DFT results

The (001) face of stranskiite (Zn2CuAs2O8) (thickness t = 12.6 Å) was studied in DFT (PBEsol), where its surface energy equals 0.3 J/m^2.